HSE06-D3(BJ)//r2SCAN+rVV10 gives a neutral P atom on Si's site in Cl-covered Si(001)-2×1 (2.36 nm² cell) (remark: r2SCAN+rVV10 missed its lab check; its electronic state is in doubt) a segregation energy from the ninth atomic layer to the sixth atomic layer (negative if favourable) of 0.01 eV and a segregation energy from the ninth atomic layer to the top atomic layer, with that site's Cl gone to the gas as ½ Cl2 (negative if favourable) of 0.97 eV.